With r²SCAN+rVV10, we obtain for a Ti atom (in Cl3Ti; bonded to 3 Cl, and to N and Ti of the surface) of the adsorbed product of the step TiCl4 → TiCl3* + Cl* on clean (100) surface of TiN (surface concentration Γ = 0.86 nm⁻²) (remark: not fully relaxed in its magnetic state; the product may have lower forms) a shortest Ti–Cl bond of 2.29 Å, a longest Ti-Cl bond distance of 2.31 Å, a Ti–N(surf) bond length of 1.96 Å, a Ti–Ti(surface) bond distance of 2.72 Å and a vertical distance above the highest heavy atom of the adsorbate-free surface of 2.0 Å.